tetragonal SRO (#140), +0.75% equibiaxial strain in (001)
functional: DFT (PBEsol)
out-of-plane strain ε⊥ for the (001) orientation: -0.621 %

Sn2Fe6Zr3C (#164)
functional: DFT (PBEsol)
electronic DOS in a window of about ±0.4 eV centered on the Fermi energy: 0.712 states/eV per atom

Sb2GaAs3 (#156), using the In2GaAs3 cell parameters
functional: DFT (r2SCAN)
electronic DOS in a window of about ±0.2 eV centered on the Fermi energy: 0.373 states/eV per atom

Cu2CeGe2 (#139)
functional: DFT (PBEsol)
net spin moment: 0.08 Bohr magnetons per atom

ordered In0.5Ga0.5Se (#156), +1.5% equibiaxial strain in (0001)
functional: HSE06@PBE
calculated direct band gap: 0.859 eV

Cd2MgTe3 (#156), +2.4% axial strain in the [11-20] direction
functional: DFT (PBEsol)
calculated direct band gap: 0.913 eV

ordered InSe0.5S0.5 (#160)
functional: PBE+D3(BJ)
volume per atom: 27.5 Å³ per atom

In5PSb4 (R3m), -0.75% uniaxial strain along [0001]
functional: DFT (PBE)
average lateral strain: 0.172 %

Sn5CdO6 (#99)
functional: MS2
electronic DOS in a window of about ±0.4 eV centered on the Fermi energy: 0.163 states/eV per atom

Ba2TiNbO6 (Fm-3m)
functional: SevenNet-l3i5 (machine-learned potential)
G_Hill: 80.71 GPa
E_VRH: 206.0 GPa
C11: 259.9 GPa
C12: 100.2 GPa
C44: 81.26 GPa
Poisson's ratio (Hill): 0.276

TiScLa2O6 (#87)
functional: DFT (PBE)
net spin moment: 0.09 Bohr magnetons per atom

AlPdRhFe (#47)
functional: MACE-MPA-0 (machine-learned potential)
remark: not the ground state
volume per atom: 14.0 Å³ per atom

Na2GeO3 (Cmc21), +1.5% biaxial strain in the (001) plane
functional: GLLB-SC
calculated direct band gap: 6.678 eV

1T-tin diselenide, +2.4% equibiaxial strain in (0001)
functional: PET-OMAD-S+D3(BJ) (machine-learned potential)
remark: doubtful: it relaxed to a cell whose proportions differ from the given one's by over 8%
frequency of the lowest Γ-point optical mode (negative values denote imaginary frequencies): 145.9 cm-1

rocksalt zirconium nitride
functional: optB88-vdW
remark: without LO-TO splitting
maximum zone-center phonon frequency (no LO-TO splitting): 473 cm-1

Janus SnSSe (#156), P3m1 ordering, 50% unlike pairs
functional: DFT (r2SCAN)
remark: doubtful: it includes the strain energy of another functional's geometry
configurational energy relative to the ordered P3m1 structure containing 20% unlike pairs: 2.350 meV/atom